ordered WTe0.5Se1.5, free-standing 2D crystal
functional: PBEsol
remark: doubtful
ionization potential: 5.23 eV

gallium(III) phosphide, free-standing 2D crystal
functional: HSE06@PBE
ionization potential: 5.81 eV